DFT results

| formula | symmetry | system | method | remark | surface energy [J/m2] |
|---|---|---|---|---|---|
| Sc$_2$PBi(11$\bar{2}$0) surface | R$\bar{3}$m | slab thickness = 7.6 Å | r²SCAN | - | 1.16 |
| FePd$_3$Cu(001) surface | Cmcm | slab thickness = 5.8 Å | MACE-MPA-0 (machine-learned potential) | - | 1.58 |
| Ag$_8$Al(001) surface | I4/mmm | slab thickness = 4.1 Å | r²SCAN+SOC | doubtful: it includes the strain energy of another functional's geometry | 1.05 |
| Ca$_3$Ir$_2$B(110) surface | C2/c | slab thickness = 12.2 Å | PBEsol | - | 1.00 |
| Sc$_3$Se$_2$S$_2$(110) surface | C2/m | slab thickness = 3.5 Å | MACE-MPA-0 (machine-learned potential) | - | 0.62 |
| Na$_2$HgSnSe$_4$(100) surface | I$\bar{4}$ | slab thickness = 16.8 Å | PET-OMAD-S (machine-learned potential) | - | 0.18 |
| TiPo(10$\bar{1}$0) surface | P6$_3$/mmc | slab thickness = 6.4 Å | HSE06 | doubtful: it includes the strain energy of another functional's geometry | -0.11 |
| ZrCoBC(100) surface | P4/nmm | slab thickness = 8.4 Å | r²SCAN | - | 3.03 |
| Ti$_2$BN(001) surface | Cmcm | slab thickness = 9.0 Å | HISS | doubtful: it includes the strain energy of another functional's geometry | 3.11 |
| Zr$_2$CoNiSb$_2$(110) surface | I$\bar{4}$2d | slab thickness = 4.3 Å | HSE06 | doubtful: it includes the strain energy of another functional's geometry | 1.60 |
| Cd$_3$SSe$_2$(010) surface | Cc | slab thickness = 19.1 Å | PBEsol | - | 0.38 |
| Cs2AgAuCl6 | I4/mmm | (100) surface, 14.4 Å film | HSE06 | - | 0.09 |
| PtCuAl(110) surface | F$\bar{4}$3m | slab thickness = 10.2 Å | HSE06 | doubtful: it includes the strain energy of another functional's geometry | 1.12 |
| Ti$_2$NbAl$_9$(001) surface | Immm | slab thickness = 5.7 Å | r²SCAN | - | 1.98 |
| TiNb$_5$(100) surface | Cmmm | slab thickness = 4.6 Å | PET-MAD-S 1.6 (machine-learned potential) | - | 2.21 |
| Fe2Co | Fmmm | (001) surface, 11.9 Å film | EAM (force field) | - | 1.53 |
| La$_2$Rh$_2$Pd(101) surface | P4/mbm | slab thickness = 3.4 Å | PET-OMat-S (machine-learned potential) | - | 0.84 |
| Sc5In2Al | I4/mmm | (100) surface, 4.5 Å film | MACE-MPA-0 (machine-learned potential) | - | 0.91 |
| Nd$_2$O$_2$S(11$\bar{2}$0) surface | P$\bar{3}$m1 | slab thickness = 3.9 Å | PET-OMat-S (machine-learned potential) | - | 0.89 |
| BeZnS$_2$(010) surface | Cm | slab thickness = 7.2 Å | BEEF-vdW | doubtful: it includes the strain energy of another functional's geometry | 0.52 |
| BeO(110) surface | F$\bar{4}$3m | slab thickness = 13.4 Å | LDA | - | 1.87 |
| Zr2Mo3Si4 | P21/c | (010) surface, 6.7 Å film | AM05 | doubtful: it includes the strain energy of another functional's geometry | 2.61 |
| Fe$_2$Rh$_3$Cu(10$\bar{1}$0) surface | P$\bar{3}$m1 | slab thickness = 3.6 Å | PBEsol | doubtful: the cell's symmetry or starting geometry may have kept it from a lower structure | 2.50 |
| RhCo3Ni2 | P3m1 | (11-20) surface, 5.1 Å film | PBEsol | - | 2.75 |